First-principles data

SCAN run on Mg₃BeCd₂Se₆ [No. 1] (remark: doubtful: it includes the strain energy of another functional's geometry) finished: energy of mixing ΔE_mix (reference states: Be₂CdSe₃ and Mg₂CdSe₃, both in space group Cc) = 14.02 meV per atom
TPSSh run on MgBeCdSe₃ [No. 9] (remark: doubtful: it includes the strain energy of another functional's geometry) finished: energy of mixing ΔE_mix (reference states: Be₂CdSe₃ and Mg₂CdSe₃, both in space group Cc) = 9.367 meV per atom